Q: What does r2SCAN give for the (110) surface of Li4Ta3TeO12 (P1)?
A: The surface energy is 0.69 J/m².

Q: What does r2SCAN give for the (021) face of NiMnO2(OH) (#36) (remark: may be polar)?
A: The surface energy is 1.11 J/m².

Task: estimate the r2SCAN result for the (110) face of MnFe14Al (#65).
Answer: surface energy 2.47 J/m²

Task: estimate the r2SCAN result for the (10-12) face of 4H hexagonal metallic silver.
Answer: surface energy 0.97 J/m²
In experiments on Ag (Fm-3m), the mean surface energy is 1.14 J/m² (crystal-vapor).

Q: What does r2SCAN give for the (110) face of Na4IrO5 (#79)?
A: The surface energy is 0.56 J/m².

Q: What does r2SCAN give for the (10-12) face of MnCo3Ge2 (#164)?
A: The surface energy is 1.59 J/m².

Task: estimate the r2SCAN result for the (311) surface of Zr7Te (Fm-3m).
Answer: surface energy 1.61 J/m²

Q: What does r2SCAN+rVV10 give for the (010) surface of TaRu2 (Pnma)?
A: The surface energy is 3.31 J/m².

Q: What does r2SCAN give for the (110) face of Cu2BeSiTe4 (#82)?
A: The surface energy is 0.55 J/m².

Task: estimate the r2SCAN+rVV10 result for the (101) surface of HgZn2Te3 (Cc).
Answer: surface energy 0.37 J/m²

Q: What does r2SCAN give for the (001) face of lithium ruthenate (#12)?
A: The surface energy is 1.07 J/m².

Q: What does r2SCAN give for the (110) face of Rb3GaO3 (#12)?
A: The surface energy is 0.41 J/m².

Task: estimate the r2SCAN+rVV10 result for the (001) face of tetragonal scheelite bismuth vanadium tetraoxide.
Answer: surface energy 0.63 J/m²

Q: What does r2SCAN give for the (114) face of zirconium orthogermanate (#88)?
A: The surface energy is 1.32 J/m².

Q: What does r2SCAN give for the (111) face of pyrochlore yttrium dititanate?
A: The surface energy is 1.26 J/m².

Q: What does r2SCAN give for the (02-21) face of Zr2RhAl3 (#166)?
A: The surface energy is 1.81 J/m².

Task: estimate the r2SCAN+rVV10 result for the (10-1) surface of Ag2CO3 (P21/m).
Answer: surface energy 0.38 J/m²

Task: estimate the r2SCAN result for the (10-12) face of SmMn6Sn4Ge2 (#191).
Answer: surface energy 1.13 J/m²

Task: estimate the r2SCAN+rVV10 result for the (11-1) face of tungsten(IV) chloride (#12).
Answer: surface energy 0.30 J/m²

Q: What does r2SCAN give for the (201) face of TiW4 (#12)?
A: The surface energy is 3.48 J/m².

Q: What does r2SCAN+rVV10 give for the (150) surface of GaAsS3 (Cmc21) (remark: perhaps lowered by a distortion)?
A: The surface energy is 0.28 J/m².

Task: estimate the r2SCAN result for the (10-11) face of Ba2CdTeO6 (#148) (remark: perhaps lowered by a distortion).
Answer: surface energy 1.09 J/m²

Q: What does r2SCAN give for the (041) surface of Sc2AlB6 (Pbam)?
A: The surface energy is 2.30 J/m².

Task: estimate the r2SCAN result for the (111) surface of Ca2NiRh4B4 (Fmmm) (no spin).
Answer: surface energy 2.00 J/m²

Task: estimate the r2SCAN result for the (100) surface of Ca2YIr4Ge4 (I-42m).
Answer: surface energy 1.48 J/m²

Q: What does r2SCAN+rVV10 give for the (110) surface of Be4Te3Se (I-42m)?
A: The surface energy is 0.60 J/m².

Q: What does r2SCAN give for the (001) face of Dy2ZrS5 (#62)?
A: The surface energy is 0.56 J/m².

Q: What does r2SCAN give for the (001) face of SrTi2Nb2O6 (#123)?
A: The surface energy is 1.28 J/m².

Task: estimate the r2SCAN result for the (2-11) face of Zr7O11N2 (#1).
Answer: surface energy 1.20 J/m²

Task: estimate the r2SCAN+rVV10 result for the (310) face of spinel cadmium thioindate.
Answer: surface energy 0.68 J/m²

Q: What does r2SCAN give for the (310) face of InMo4O6 (#127)?
A: The surface energy is 1.42 J/m².

Q: What does r2SCAN give for the (0001) surface of Ba3ZnO4 (R-3c) (remark: may be polar)?
A: The surface energy is 0.75 J/m².